| compound | case | functional | remark | result |
|---|---|---|---|---|
| non-polar orthorhombic (Pbcn) HfO2 with Ca on 3.12% of the cation sites and Nb on 6.25% of the cation sites | stress-free, one quasi-random Hf29Nb2CaO64 cell | GGA-PBEsol | not checked against measurements | computed Eg (counting any defect levels) 3.63 eV |
| (001)-oriented BaTiO3/BaSnO3 perovskite superlattice | 3 and 1 cation planes in turn, stress-free, space group Amm2 | DD-PBE0 on r2SCAN+rVV10 geometries | not checked against measurements | computed Eg 3.94 eV |